First-principles data

Rb₂CrF₅ (Cmcm) by r2SCAN => calculated E_g 3.48 eV
SrHgSiS₄ (I-4) by r²SCAN+rVV10 => calculated E_g 1.67 eV
TaV₂ Laves phase (Fd-3m) by PBE => calculated E_g 0.00 eV; vs experiment: band gap 0 eV (C-15, a metal, no gap)
RbAuSe3 (C2/c) by HSE06 => calculated E_g 1.79 eV